Calculated properties

| compound | space group | system | expt. | theory | calculated band gap [eV] |
|---|---|---|---|---|---|
| Ir2Ni | P-3m1 | on the lattice of Co2Ni | - | DFT (LDA) | 0.00 |
| tetragonal Mn₂ReCSn | P4/mmm | +1% biaxial strain parallel to (001) | - | DFT-PBEsol | 0.00 |
| trigonal Mn₅PbSeTe₅ | P3m1 | - | - | RPBE | 0.00 |
| monoclinic PtZrS₄ | P2/m | - | - | PBE0 | 1.94 |
| orthorhombic NbTiGe₂ | Amm2 | - | - | DFT-PBEsol | 0.00 |
| cubic Zn₃As₂ (zinc arsenide) | Pn3̄m | using the Zn₃P₂ cell parameters | unstrained Zn3As2 (α): band gap 0.93 eV (298 K) | AM05 | 0.00 |
| Nb3CN2 | Pmmn | -3% biaxial strain in the (001) plane, other dimensions held | - | DFT-PBE | 0.00 |
| orthorhombic GaBAsSb | Pmm2 | - | - | WC | 0.00 |
| rock-salt zirconium nitride | - | - | band gap 0 eV (NaCl type, a metal, no gap) | PBE+SOC | 0.00 |
| CsMgF3 | Pm-3m | -1.5% uniaxial strain along [111] | - | WC | 6.88 |
| MnFe4Pt2Pd3 | Pm | - | - | DFT-PBEsol | 0.00 |
| monoclinic NbZr₂Hf₄N₇ | C2/m | +3% axial strain in the [001] direction | - | WC | 0.00 |
| K2CdHgCl6 | P4/mmm | at 4.5 GPa | - | DFT-HSE06 | 1.14 |
| cubic CaTiO₃ (calcium titanate) | Pm3̄m | using the CaZrO₃ cell parameters | unstrained CaTiO3 (perovskite, Pnma): band gap 3.5 eV (approximate) | DFT-HSE06 | 2.87 |
| rhombohedral ordered Hf₀.₄Zr₀.₆O₂ | R3̄m | at 10 GPa | - | DFT-r2SCAN | 4.00 |
| cubic indium phosphide | F4̄3m | strained +3.6% in shear between [110] and [001] | unstrained InP (sphalerite, F-43m): band gap 1.35 eV (at Γ) | DFT-r2SCAN | 0.73 |